First-principles data

* NbZnF6 (space group P-1): r2SCAN calculated band gap 2.92 eV
* AlLi6Cl9 (space group P-31m): r2SCAN+rVV10 calculated band gap 5.66 eV
* Mn2PN3 (space group Cmc21): r2SCAN calculated band gap 1.98 eV
* MnSc2In2Al3O12 (space group P-6m2): HSE06 calculated band gap 2.57 eV
* ScGeIF5 (space group Cm): HSE06 calculated band gap 3.04 eV
* magnesium telluride (MgTe) (space group F-43m): HSE06 calculated band gap 3.33 eV; vs experiment: band gap 3.4 eV (zincblende, direct, low temperature)
* TaInF8 (space group P21/c): r2SCAN+rVV10 calculated band gap 5.82 eV
* rhodium orthovanadate (RhVO4) (space group P43): HSE06 calculated band gap 1.61 eV
* K2ZnO3 (space group Cmc21): HSE06 calculated band gap 3.87 eV
* Sn2RuY (space group Cmcm), nonmagnetic calculation: r2SCAN calculated band gap 0.00 eV
* Co2Ca3O5 (space group Amm2): r2SCAN+U calculated band gap 2.83 eV
* FeP3N6 (space group P-62c): r2SCAN+rVV10 calculated band gap 0.00 eV
* VMnMgO3 (space group P3m1): HSE06 calculated band gap 2.42 eV
* Pt3PaB2 (space group Cmmm): r2SCAN calculated band gap 0.00 eV
* PdNi4 (space group R-3m): r2SCAN+rVV10 calculated band gap 0.00 eV
* VMg3O4 (space group P2/c): HSE06 calculated band gap 3.14 eV
* Sr7Sc6ZrO18 (space group R-3): r2SCAN calculated band gap 3.86 eV
* YLa3O6 (space group P-3m1): HSE06 calculated band gap 4.99 eV
* Tm3ScS6 (space group F222): GW (G₀W₀@r2SCAN) (remark: 4f levels left out) calculated band gap 3.13 eV
* SnBiGeO5 (space group C2/c): r2SCAN calculated band gap 1.62 eV
* ordered Ba0.75Sr0.25MgF4 (space group Cm): HSE06 calculated band gap 9.12 eV
* gallium sesquioxide (Ga2O3) (space group Im-3m): DD-RSH-CAM with spin-orbit coupling calculated band gap 4.57 eV; vs experiment: Ga2O3 (β, C2/m): band gap 4.8 eV (298 K)
* PbYSr2N (space group P4/mmm): r2SCAN+rVV10 calculated band gap 0.00 eV
* Be3SiB2 (space group Ia-3): HSE06 calculated band gap 0.49 eV
* nitratine (nitrate of soda) (space group R-3c): HSE06 calculated band gap 5.16 eV
* Al2CoSe4 (space group P21/m): r2SCAN+rVV10 calculated band gap 1.26 eV
* MgCuGe3N5 (space group P21): r2SCAN+rVV10 calculated band gap 1.03 eV
* orthorhombic-I zirconium(IV) oxide (space group Pbca): PBEsol calculated band gap 3.74 eV; vs experiment: ZrO2 (phase not stated): band gap 5.8 eV
* PtPdFe (space group C2/m): r2SCAN calculated band gap 0.00 eV
* Be7Mg3H20 (space group Pc): r2SCANh calculated band gap 5.72 eV
* Hf2GeO2 (space group C2/m): r2SCAN calculated band gap 0.00 eV
* PtY2P2S (space group R-3m): r2SCAN+rVV10 calculated band gap 0.00 eV